Calculated properties

At the r2SCAN+rVV10 level, MgAgBi (space group F-43m) shows a nearest neighbours (Ag–Bi) of 2.88 Å and a nearest neighbours (Mg–Ag) of 2.88 Å.

At the r2SCAN meta-GGA level, Al₃NiY₄ (space group P4/mmm) shows a nearest neighbours (Y–Ni) of 2.96 Å and a nearest neighbours (Y–Al) of 3.11 Å.